Compound & Space group & Method & Lowest optical phonon frequency at Γ (imaginary shown as negative) [cm⁻¹] \\
\hline
SnHgAg$_{2}$Se$_{3}$Te & Cm, no. 8 & DFT-PBEsol & 20.52 \\